* Ir₃V in P6₃/mmc, no. 194: r²SCAN+SOC density of states within about 0.4 eV of the Fermi level 0.463 states/eV per atom
* LaRhCoAs2 in P4/nmm, Ga substituting for As (5-fold site), 25% Ga: MS0 density of states within about 0.4 eV of the Fermi level 0.454 states/eV per atom
* Ta₅Te₄ in I4/m, no. 87: DFT-LDA density of states within about 0.4 eV of the Fermi level 0.591 states/eV per atom
* Cu₂Ge₂Mg₂Y in R3̄m, no. 166, arsenic substituting for germanium (As_Ge), 1 in 14: r²SCAN+rVV10+SOC density of states within about 0.4 eV of the Fermi level 0.202 states/eV per atom
* InOSr₃ in Pm3̄m, no. 221: AM05 density of states within about 0.4 eV of the Fermi level 0.637 states/eV per atom
* AsGe₂Pd₆ in P31m, no. 157, aluminum substituting for germanium (Al_Ge), 1 in 12: HSE (remark: doubtful) density of states within about 0.4 eV of the Fermi level 0.184 states/eV per atom
* Si3GeSn2 in P3m1, Pb substituting for Si (site 5 of 6), 1 in 18: GGA-PBEsol density of states within about 0.4 eV of the Fermi level 0.212 states/eV per atom
* AgAl₂Cu in P3m1, no. 156, zinc substituting for aluminum (Zn_Al) (next to 3 Ag and 9 Al), 1 in 18: DFT-LDA density of states within about 0.4 eV of the Fermi level 0.288 states/eV per atom